Simulation summary

## Ba10MnRu4O20 (I4/mmm)
r2SCAN+U results
volume: 15.3 Å³ per atom

## Ca3Ir4Al7 (C2/m)
r2SCAN meta-GGA results
mean Bader charge (Ca): 1.37 e
mean Bader charge (Ir): -3.70 e
mean Bader charge (Al): 1.53 e